Task: estimate the WC result for Ca<sub>2</sub>PdAu (010) [P2<sub>1</sub>/m] (slab thickness = 8.9 Å) (remark: doubtful: it includes the strain energy of another functional's geometry).
Answer: surface formation energy 1.0 J/m^2

Q: What does vdW-DF3-opt1 give for CoSn<sub>4</sub> (010) [Ccce] (slab thickness = 17.2 Å) (remark: doubtful: it includes the strain energy of another functional's geometry)?
A: The surface formation energy is 0.6 J/m^2.

Task: estimate the PBEsol result for Ti<sub>5</sub>Se<sub>4</sub> (110) [I4/m] (slab thickness = 13.6 Å).
Answer: surface formation energy 0.7 J/m^2

Task: estimate the MS-PBEl result for Cs<sub>2</sub>TcBr<sub>4</sub>I<sub>2</sub> (100) [I4/mmm] (slab thickness = 7.8 Å) (remark: doubtful: it includes the strain energy of another functional's geometry).
Answer: surface formation energy 0.0 J/m^2

Task: estimate the LDA result for the (100) surface of Ag4Al5 [I4/mmm] (12.8 Å film) (remark: doubtful: it includes the strain energy of another functional's geometry).
Answer: surface formation energy 1.1 J/m^2

Q: What does PBEsol give for BaMgPtGe<sub>2</sub> (100) [I-4m2] (slab thickness = 8.8 Å)?
A: The surface formation energy is 0.9 J/m^2.

Q: What does r2SCAN give for Pd<sub>2</sub>Ga<sub>2</sub>Al (0001) [P-3m1] (slab thickness = 10.3 Å)?
A: The surface formation energy is 1.3 J/m^2.

Q: What does SevenNet-l3i5 (machine-learned potential) give for AgCd<sub>2</sub>GaO<sub>4</sub> (100) [I-42m] (slab thickness = 10.2 Å)?
A: The surface formation energy is 1.0 J/m^2.

Task: estimate the MACE-MPA-0 (machine-learned potential) result for Ca<sub>2</sub>YAg (110) [P4mm] (slab thickness = 12.9 Å).
Answer: surface formation energy 0.6 J/m^2

Task: estimate the SOGGA result for ordered Ga<sub>0.6</sub>Al<sub>0.4</sub>Sb (100) [C2] (slab thickness = 19.4 Å) (remark: doubtful: it includes the strain energy of another functional's geometry).
Answer: surface formation energy 0.7 J/m^2

Q: What does HSE06 give for La<sub>3</sub>Rh<sub>2</sub>CuIn<sub>3</sub> (10-10) [P-62m] (slab thickness = 19.5 Å) (remark: doubtful: it includes the strain energy of another functional's geometry)?
A: The surface formation energy is 1.0 J/m^2.

Q: What does PBEsol give for the (11-20) surface of Sc2N [P63mc] (6.4 Å film) (remark: doubtful: the cells may differ in a second way, such as a distortion that only some of them made, so their differences needn't come from the stated change)?
A: The surface formation energy is 1.7 J/m^2.

Task: estimate the PBEsol result for ScW (001) [P4/nmm] (slab thickness = 22.5 Å).
Answer: surface formation energy 0.8 J/m^2

Q: What does MACE-MPA-0 (machine-learned potential) give for ZrNbRuC (11-20) [P-6m2] (slab thickness = 4.7 Å)?
A: The surface formation energy is 2.1 J/m^2.

Task: estimate the PBEsol result for ScAuAg (100) [P4/nmm] (slab thickness = 8.8 Å).
Answer: surface formation energy 1.7 J/m^2

Task: estimate the r2SCAN+rVV10 result for LaNiRuGe<sub>2</sub> (100) [I-4m2] (slab thickness = 12.2 Å).
Answer: surface formation energy 1.7 J/m^2